| formula | space group | case | functional | remark | result |
|---|---|---|---|---|---|
| a-SiO$_2$ functionalized with OH at 4.1 groups/nm² | - | Ru atom (in a molecule with no bond to the surface; bonded to 10 C) of intact adsorbed (benzene)(1,3-cyclohexadiene)ruthenium, areal coverage of 0.69 per square nanometer | r2SCAN ΔSCF on r2SCAN+rVV10 geometries | its lab check passed, but had no case like this; one small patch, and a learned potential made the glass; the surface is metastable, as it has a lower form; its calibration, in a metal, may not carry over; less sure for a transition metal in a compound | binding energy E$_b$ of the ruthenium 3d5/2 level with respect to the vacuum level of the surface without adsorbates (calibrated to one measured line) 285.54 eV |
| decomposition of adsorbed Ir(acac)2 to adsorbed Ir(acac) and adsorbed acetylacetonate on Ir(211) | - | acac: acetylacetonate | rev-vdW-DF2 | the saddle is mainly another motion than the bond's breaking | transition-state Ir–O bond length for the bond being broken 3.47 Å; TS imaginary mode frequency with a frozen slab (absolute value) 58 cm^-1; Bader charge on the adsorbate in the transition state (net) -0.77 e; E$_{ZPE}$(TS) − E$_{ZPE}$(IS) -0.02 eV |
| adlayer of chd on Al-terminated RuAl(100) | - | 1.07 nm² cell, chd: 1,3-cyclohexadiene | rev-vdW-DF2 | not checked against measurements; at best metastable in rev-vdW-DF2; a forced packing, past saturation | average adsorption energy per adsorbate at a coverage of 4.7 nm⁻² (negative if bound) 0.03 eV |
| clean surface of InGaZnO$_4$ in the amorphous phase | - | O atom (bonded to C; one of 5 alike) of intact adsorbed dicobalt hexacarbonyl tert-butylacetylene, areal coverage of 0.86 per square nanometer | r2SCAN+rVV10 | one small patch, and a learned potential made the glass | d_O-C 1.14 Å; perpendicular height above the outermost heavy atom of the adsorbate-free substrate 4.3 Å |
| clean (110) facet of Mo | - | reaction HCOOH → CHO2* + H* (by C-H scission), A = 1.12 nm² per cell | optB88-vdW//r2SCAN+rVV10 | not checked against measurements | E(adsorbed products) − E(separated reactants) -2.03 eV |
| amorphous In-Ga-Zn-O (In:Ga:Zn = 2:3:1) | - | H atom (no metal; nearest O at 2.27 and 2.44 Å; H at 0.748 Å) at an O vacancy holding two H (charge +1; as H2; the missing O was bonded to 1 In, 2 Ga and 1 Zn; nearest metals Ga at 2.1 Å, Ga at 2.3 Å, In at 2.4 Å, Zn at 2.8 Å and Ga at 3.4 Å) | HSE06 on r2SCAN geometries | not checked against measurements; a learned potential made the glass; this form is never the stable one in HSE06 | ¹H isotropic hyperfine coupling constant 18.8 MHz; principal value of A(¹H) with the smallest magnitude 15.9 MHz; ¹H hyperfine coupling tensor principal component (intermediate in magnitude) 18.2 MHz; principal ¹H hyperfine coupling constant of greatest magnitude 22.4 MHz |
| gas-phase reaction SiCl4 + NH3 → SiCl3(NH2) + HCl | - | - | ωB97M-V//PBE0-D3(BJ) | not checked against measurements; the barrier from the reactants' complex may be much higher | H$_{TS}$ − ΣH(separated reactants) at 298 K, one step 71.8 kJ/mol; apparent Gibbs free energy barrier of the single step at 298 K and 1 bar, relative to infinitely separated reactants 113 kJ/mol; apparent Gibbs free energy barrier of the single step at 500 K and 1 bar, relative to infinitely separated reactants 142 kJ/mol; apparent Gibbs free energy barrier of the single step at 700 K and 1 bar, relative to infinitely separated reactants 171 kJ/mol |
| the reaction SiBr* + H* → HBr* + Si* on Si-terminated tetragonal WSi2(112) | - | - | harmonic transition-state theory on RPBE//rev-vdW-DF2 | - | log10(k$_f$/s⁻¹) at 200 °C, per site at unit coverages -0.2; log10(k$_f$/s⁻¹) at 300 °C, per site at unit coverages 2.2; log10(k$_f$/s⁻¹) at 400 °C, per site at unit coverages 3.9; log10 of the backward rate constant in site⁻¹ s⁻¹ at 300 °C and unit coverages 11.9 |
| amorphous Ga-Zn oxide (Ga:Zn = 1:1) | - | Zn atom (neighbours O at 1.92, 1.99 and 2.04 Å; nearest metal Ga at 2.54 Å; 1.7 Å from the defect) at an O vacancy holding one H (charge 0; as H on metal; the missing O was bonded to 1 Ga and 2 Zn; nearest metals Ga at 1.6 Å, Zn at 1.7 Å, Zn at 2.3 Å, Ga at 3.2 Å and Ga at 3.4 Å) | LAK on r2SCAN geometries | not checked against measurements; a learned potential made the glass; the isotropic part lacks core polarization; this form is never the stable one in HSE06 | isotropic ⁶⁷Zn hyperfine coupling constant 361 MHz; ⁶⁷Zn hyperfine principal value (smallest in magnitude) 346 MHz; intermediate-magnitude principal component of the zinc-67 hyperfine interaction 349 MHz; ⁶⁷Zn HFC tensor principal value of greatest magnitude 387 MHz |
| alpha-Fe | - | Cu on a lattice site | DFT (PBEsol) | the same calculation in RPBE missed its lab check | triply degenerate eigenvalue of the elastic dipole tensor (> 0 for dilatation of the crystal) 0.7 eV |
| clean (11-20) face of GaN | - | neutral Zn atom on Ga's site, A = 1.14 nm² per surface cell | r2SCAN+rVV10 | this method missed its lab check; may include the trapping of the dopant's carrier | segregation energy from the fifth atomic layer to the top atomic layer (negative if favourable) -0.69 eV; segregation energy from the fifth atomic layer to the second atomic layer (negative if favourable) -0.16 eV; E$_{seg}$ (atomic layer 5 → 3, negative if favorable) -0.11 eV; segregation energy from the fifth atomic layer to the fourth atomic layer (negative if favourable) -0.01 eV |
| bare Ru(0001) vs. a-Ta$_2$O$_5$ (4.7 OH/nm²) | - | initial uptake of tricarbonyl(trimethylenemethane)ruthenium after the inhibitor bis(dimethylamino)dimethylsilane (100 Pa; a layer with a one-molecule gap in each cell wherever it stays), precursor supplied at 10 Pa | transition-state theory on r2SCAN+rVV10 (no better than guessing on published processes) | this method missed its lab check on sticking probabilities; first steps on ideal surfaces, not a film's selectivity; one patch of a glass that a learned potential made; the limits are for a further step that takes 1 s or no time; the slab has a lower form; this approach missed its lab check on selectivity; uptake on Ru(0001) may be too high | lower limit of log_10[R$_{uptake}$(Ru(0001))/R$_{uptake}$(Ta$_2$O$_5$)] at 150 °C 12.7; upper limit of log10(R_Ru(0001)/R_Ta$_2$O$_5$) for uptake at 150 °C 14.9 |
| cluster of 2 Ru atoms on a single layer of 1T-HfS$_2$ | - | minimum-energy configuration found, non-reacted with the surface | HSE06+D3(BJ)//r2SCAN+rVV10 | the same calculation in r2SCAN+rVV10 missed its lab check; a much lower form may have been missed; rests on an intact structure that is metastable against reacting with the surface | average adatom–adatom binding energy per atom of the cluster, isolated-adatom reference (positive = attractive) -0.47 eV; reaction energy for cluster(N) → cluster(N−1) + isolated adatom, all adsorbed -0.95 eV; binding energy per atom relative to free atoms (positive = bound) 3.78 eV |
| Cu | Fm-3m | large monolayer-high island on the (100) surface, non-reconstructed, 0 K Wulff shape, step directions considered: [010] and [011] | DFT (PBEsol) | the same calculation in r2SCAN+rVV10 missed its lab check | island width ratio w$_{max}$/w$_{min}$ 1.36; fraction of the island perimeter made up of steps along [010] 6 %; fraction of the island perimeter made up of steps along [011] 94 % |
| rhombohedral GeTe | - | N dopant on a Te site, chemical potentials referenced to the elemental phases | r2SCAN+rVV10 with HSE06 band edges | not checked against measurements | defect formation energy at mid-gap 1.26 eV; most stable charge state with the Fermi level at midgap -1 e |
| the gas-phase dissociation GeMe3(Me-amd) → GeMe3 + Me-amd | - | Me-amd: N,N'-dimethylacetamidinato | ωB97M-V//ωB97X-D3(BJ) | not checked against measurements | BDE(0 K) 3.39 eV |
| hydroxylated bixbyite In$_2$O$_3$(111) slab with 3.4 OH_br per nm² plus 4.5 adsorbed HCl per nm² | - | reaction HCl(g) → HCl(surface, split or whole), surface area of 1.78 nm² per cell | rev-vdW-DF2//r2SCAN+rVV10 | not checked against measurements; a rebuilt layer, which a real surface needn't reach | ΔE$_r$ averaged over coverage from 0 to this value -1.38 eV; mean ΔE$_{rxn}$ from 3.4 nm⁻² up to this coverage -1.10 eV |
| Ru_4/m-ZrO$_2$(-111) (clean surface) | - | minimum-energy configuration found, non-reacted with the surface | HSE06+D3(BJ)//r2SCAN+rVV10 | the same calculation in r2SCAN+rVV10 missed its lab check; rests on an intact structure that is metastable against reacting with the surface; the program warned about an electronic state | average adatom–adatom binding energy per atom of the cluster, isolated-adatom reference (positive = attractive) 1.23 eV |
| amorphous In-Ga oxide (In:Ga = 1:1) | - | O atom (bonded to 3 In and 1 Ga at 1.94 to 2.44 Å), defect-free, quenched sample 2 | r2SCAN with semicore states | such values missed their lab check; a learned potential made the glass | ¹⁷O quadrupolar coupling constant C_Q 3.60 MHz |
| reaction IrF$_2$(NH$_2$)(g) + e⁻ → IrF(NH$_2$)⁻(g) + F(g) | - | - | CCSD(T)//ωB97X-D3(BJ) | not checked against measurements | thermodynamic energy threshold E$_{thr}$ at 0 K 1.82 eV |
| otherwise H-passivated 4H-SiC(000-1) surface with bilayer-high steps | - | reaction PH3(g) → PH2* + H* (dissociative adsorption) at two neighbouring atoms of a step's edge (bare Si and bare Si), A = 2.62 nm² per surface cell | RPBE//r2SCAN+rVV10 | r2SCAN+rVV10 missed its lab check on barriers; a barrierless path may exist; a spin crossing wasn't calculated | ΔE‡ (from the adsorbed state) 0.30 eV; reverse barrier 2.53 eV |
| NiAl | Pm-3m | freestanding 0.61 nm (110) film, 3 atomic planes, ordered array of 8.6 H adatoms per nm² on the upper surface | PBEsol on rescaled r2SCAN geometries | this method missed its lab check on elements' work functions | work function Φ averaged over both faces 4.64 eV |
| gas-phase ion-pair formation e⁻ + SeCl(OMe) → SeCl⁻ + OCH3⁺ (rearranged) + e⁻ | - | - | CCSD(T)//ωB97X-D3(BJ) | not checked against measurements | thermodynamic energy threshold E$_{thr}$ at 0 K 7.10 eV |
| gaseous IrCp(NH3) | - | name: ammine(cyclopentadienyl)iridium | PBE0-D3(BJ)//ωB97X-D3(BJ) | the singlet is spin-contaminated, so the true gap is probably about twice this | singlet–triplet electronic energy gap (E$_S$ − E$_T$) 0.27 eV |